DFT results

At the HSE06 level, trigonal CsAgGeF6 [P312] shows a computed energy band gap of 5.12 eV.
According to PBEsol, tetragonal MgZrAg [P4/nmm] has a computed energy band gap of 0.00 eV.
According to B1WC, tetragonal Cs2MnF5 [P4/mmm] (under biaxial strain of +1.5% in the (001) plane, other dimensions fixed) (remark: not the ground state; doubtful) has a computed energy band gap of 2.64 eV.
At the PBEsol level, tetragonal Mn3Pd4In [I4/mmm] (under an applied pressure of 8 GPa) (remark: not the ground state) shows a computed energy band gap of 0.00 eV.
According to r2SCAN, monoclinic Sc4CuSeS2 [P2/m] has a computed energy band gap of 0.00 eV.
At the HSE06 level, trigonal HfTi3Si2C6 [P3m1] (+1.6% strain applied along the [11-20] axis) shows a computed energy band gap of 1.42 eV.
According to TPSS, orthorhombic ScTiO3 [Pmn21] has a computed energy band gap of 0.23 eV.
At the HSE06 level, monoclinic NaAgMnTe2 [Cm] (under an applied pressure of 0.5 GPa) shows a computed energy band gap of 1.82 eV.
At the GW (G0W0 from r2SCAN) level, monoclinic gold trichloride [P21/c] (shear strain of +3% between the [001] and [010] directions) shows a computed energy band gap of 3.14 eV.
According to HSEsol+SOC, rhombohedral TlRhS2 [R3m] has a computed energy band gap of 0.00 eV.
At the HSE06 level, tetragonal Pb4SSe2Te [I-42m] (in the unit cell of Hg4SSe2Te) shows a computed energy band gap of 0.00 eV.
At the PBEsol level, rhombohedral BaSrSbBr [R3m] shows a computed energy band gap of 0.89 eV.